{"formula": "In-Ga-Zn oxide (amorphous, 1:4:1 metal atomic ratio)", "case": "Ga atom (neighbours O at 1.87, 1.87, 1.91 and 2.01 Å; H at 1.80 Å; nearest metal In at 2.95 Å; 1.8 Å from the defect) at interstitial H (charge -1; as H on metal; nearest metals Ga at 1.8 Å, In at 1.9 Å, Ga at 2.8 Å, Ga at 3.0 Å and Zn at 3.2 Å)", "xc": "DFT-r2SCAN", "remark": "not checked against measurements; a learned potential made the glass; usually not the lowest form at this charge; without the cell's charged background, about 0.2 eV higher per unit of positive charge; with the core hole its sign may differ", "initial-state ΔBE(Ga 1s) vs. the Ga mean in the defect-free film [eV]": 0.00, "initial-state Ga 1s core-level binding energy shift relative to the same atom in the defect-free structure [eV]": -0.24}
{"formula": "amorphous indium-gallium oxide (1:5 In:Ga)", "case": "Ga atom (bonded to 4 O; 3.33 Å from the defect) at an O vacancy (charge 0; the missing O was bonded to 1 In and 2 Ga; nearest metals Ga at 1.4 Å, In at 2.0 Å, Ga at 2.7 Å, Ga at 2.9 Å and Ga at 3.3 Å)", "xc": "DFT-r2SCAN", "remark": "not checked against measurements; a learned potential made the glass; with the core hole its sign may differ", "initial-state ΔBE(Ga 1s) vs. the Ga mean in the defect-free film [eV]": 0.36, "initial-state Ga 1s core-level binding energy shift relative to the same atom in the defect-free structure [eV]": 0.22}
{"formula": "amorphous indium-gallium oxide (1:1 In:Ga)", "case": "Ga atom (neighbours O at 1.84, 1.87 and 1.87 Å; H at 1.67 Å; nearest metal Ga at 2.98 Å; 1.67 Å from the defect) at an O vacancy holding one H (charge +1; as H on metal; the missing O was bonded to 3 Ga; nearest metals Ga at 1.7 Å, Ga at 2.0 Å, Ga at 2.3 Å, Ga at 3.3 Å and In at 3.5 Å)", "xc": "DFT-r2SCAN", "remark": "not checked against measurements; a learned potential made the glass; without the cell's charged background, about 0.2 eV higher per unit of positive charge; with the core hole its sign may differ", "initial-state ΔBE(Ga 1s) vs. the Ga mean in the defect-free film [eV]": 0.37, "initial-state Ga 1s core-level binding energy shift relative to the same atom in the defect-free structure [eV]": 0.30}
{"formula": "InGaZnO₄ (amorphous, quench rate = 270 K/ps)", "case": "Ga atom (bonded to 4 O; 3.62 Å from the defect) at an O vacancy with one H 4.0 Å away (charge -1; as H on metal; the missing O was bonded to 2 In and 1 Ga; the metals nearest to the vacant site are Zn at 1.7 Å, In at 2.0 Å, In at 2.5 Å, Zn at 3.0 Å and Ga at 3.5 Å)", "xc": "DFT-r2SCAN", "remark": "not checked against measurements; a learned potential made the glass; it may ionize in a larger cell; metals trap two of the electrons, and in HSE06 such forms are almost never as stable as charge +1; without the cell's charged background, about 0.2 eV higher per unit of positive charge; with the core hole its sign may differ", "initial-state ΔBE(Ga 1s) vs. the Ga mean in the defect-free film [eV]": -0.09, "initial-state Ga 1s core-level binding energy shift relative to the same atom in the defect-free structure [eV]": 0.01}
{"formula": "amorphous Ga-Zn oxide (Ga:Zn = 5:1)", "case": "Ga atom (with a share of the trapped electrons; neighbours O at 1.83, 1.87 and 1.89 Å; nearest metal Ga at 2.32 Å; 4.73 Å from the defect) at an O vacancy holding one H (charge -1; as H on metal; the missing O was bonded to 3 Ga; nearest metals Ga at 1.8 Å, Ga at 1.8 Å, Ga at 2.5 Å, Ga at 3.4 Å and Ga at 3.7 Å)", "xc": "DFT-r2SCAN", "remark": "not checked against measurements; a learned potential made the glass; metals trap two of the electrons; without the cell's charged background, about 0.2 eV higher per unit of positive charge; with the core hole its sign may differ", "initial-state ΔBE(Ga 1s) vs. the Ga mean in the defect-free film [eV]": -0.75, "initial-state Ga 1s core-level binding energy shift relative to the same atom in the defect-free structure [eV]": -0.48}
{"formula": "Ga₂O₃ in the amorphous state", "case": "Ga atom (bonded to 6 O; 3.21 Å from the defect) at an O vacancy (charge 0; the missing O was bonded to 3 Ga; nearest metals Ga at 1.7 Å, Ga at 1.7 Å, Ga at 2.1 Å, Ga at 3.1 Å and Ga at 3.2 Å)", "xc": "DFT-r2SCAN", "remark": "not checked against measurements; a learned potential made the glass; with the core hole its sign may differ", "initial-state ΔBE(Ga 1s) vs. the Ga mean in the defect-free film [eV]": -0.25, "initial-state Ga 1s core-level binding energy shift relative to the same atom in the defect-free structure [eV]": 0.07}
{"formula": "amorphous Ga-Zn oxide (Ga:Zn = 2:1)", "case": "Ga atom (neighbours O at 1.84, 1.87 and 1.87 Å; H at 1.56 Å; nearest metal Zn at 3.08 Å; 1.56 Å from the defect) at an O vacancy holding one H (charge +1; as H on metal; the missing O was bonded to 2 Ga and 1 Zn; nearest metals Ga at 1.8 Å, Zn at 2.1 Å, Ga at 2.7 Å, Ga at 3.6 Å and Ga at 3.6 Å)", "xc": "DFT-r2SCAN", "remark": "not checked against measurements; a learned potential made the glass; without the cell's charged background, about 0.2 eV higher per unit of positive charge; with the core hole its sign may differ", "initial-state ΔBE(Ga 1s) vs. the Ga mean in the defect-free film [eV]": -0.09, "initial-state Ga 1s core-level binding energy shift relative to the same atom in the defect-free structure [eV]": 0.01}
{"formula": "amorphous In-Ga-Zn oxide (In:Ga:Zn = 1:1:2)", "case": "Ga atom (with a share of the trapped electrons; neighbours O at 1.84, 1.90 and 2.03 Å; nearest metal Zn at 2.56 Å; 1.59 Å from the defect) at an O vacancy (charge 0; the missing O was bonded to 2 In, 1 Ga and 1 Zn; nearest metals Ga at 1.6 Å, In at 1.9 Å, Zn at 2.3 Å, In at 2.7 Å and Ga at 3.0 Å)", "xc": "DFT-r2SCAN", "remark": "not checked against measurements; a learned potential made the glass; includes a lasting rearrangement of the glass; with the core hole its sign may differ", "initial-state ΔBE(Ga 1s) vs. the Ga mean in the defect-free film [eV]": 0.25, "initial-state Ga 1s core-level binding energy shift relative to the same atom in the defect-free structure [eV]": 0.31}